First-principles data

Crystal, Space group, System, Functional, Remark, Surface energy [J/m²]
Au3Cu(11-20) surface, "R-3m, No. 166", 5.7 Å thick film, PBEsol, -, 1.3
W4Ni9, R-3m, "(10-11) surface, 3.9 Å film", PET-OMat-S (machine-learned potential), -, 2.5
delta-LiAlO2(110) surface, -, 6.9 Å thick film, PBEsol+D3(BJ), doubtful: it includes the strain energy of another functional's geometry, 3.0
Mo2AlC(11-20) surface, "R3m, No. 160", 4.5 Å thick film, HISS, doubtful: it includes the strain energy of another functional's geometry, 2.7
Co2ZnAl3, P4/mmm, "(101) surface, 10.9 Å film", r2SCAN, doubtful: it includes the strain energy of another functional's geometry, 2.0
ordered PbSe0.5Te0.5(010) surface, "C2/m, No. 12", 11.1 Å thick film, BEEF-vdW, doubtful: it includes the strain energy of another functional's geometry, 0.4
Zr3Fe(110) surface, "P4/mmm, No. 123", 4.5 Å thick film, LDA, doubtful: it includes the strain energy of another functional's geometry, 1.7
TiNbFe4, P-3m1, "(10-10) surface, 12.1 Å film", SevenNet-0 (machine-learned potential), -, 2.0
Sc2Se2Te(100) surface, "Immm, No. 71", 7.8 Å thick film, PBEsol, -, 0.8
MgPbSe2, R3m, "(11-20) surface, 12.0 Å film", r2SCAN, -, 0.4
Nb4Pt(110) surface, "C2/m, No. 12", 13.0 Å thick film, PBEsol, -, 2.5
ReO3(10-10) surface, "P6/mmm, No. 191", 15.4 Å thick film, OFR2, doubtful: it includes the strain energy of another functional's geometry, 1.1
Ca2BiAs, P4/mmm, "(110) surface, 5.0 Å film", PBEsol, -, 0.5
ordered Zr0.5Ti0.5As(11-20) surface, "R3m, No. 160", 5.5 Å thick film, MS-B86bl, doubtful: it includes the strain energy of another functional's geometry, 1.3
CrCuAl(001) surface, "P4/nmm, No. 129", 8.4 Å thick film, r2SCAN+rVV10, -, 2.2
V2Ni13(010) surface, "P-1, No. 2", 11.4 Å thick film, PET-OMat-S (machine-learned potential), -, 2.7